DFT results

We ran HSE06 on a substitutional Au impurity at the Pd site in Ag5Pd (space group Cmmm) (1 in 6) (remark: doubtful) and found that its DOS within ~0.4 eV of EF is 0.236 states/eV per atom.